DFT results

rev-vdW-DF2 predicts that solid Cu3(C5ClF6N2)3 (C5ClF6N2 has SMILES FC(F)(F)c1n[n-]c(C(F)(F)F)c1Cl) (disordered molecular crystal modeled as ordered, space group P-1, 2 formula units in the primitive cell) has a d_avg(Cu–N) of 1.856 Å, a shortest intermolecular F···C distance of 2.96 Å, an intermolecular d_min(Cl···Cl) of 3.39 Å, an intermolecular d_min(F···F) of 2.76 Å and a shortest intermolecular Cu···F distance of 3.07 Å. rev-vdW-DF2 gives solid Cu(C7H11N2)(C5H12Si) (C7H11N2 has SMILES CC([NH-])=CC1=NCCC1, C5H12Si has SMILES C=C[Si](C)(C)C) (molecular solid, P21/c, 4 f.u. per primitive cell) a d_avg(Cu–N) of 1.907 Å, a d_avg(Cu–C) of 1.989 Å, a shortest intermolecular C···H distance of 2.72 Å, an intermolecular d_min(H···H) of 2.20 Å, a shortest intermolecular N···H distance of 2.69 Å and a shortest intermolecular Cu···C distance of 3.50 Å.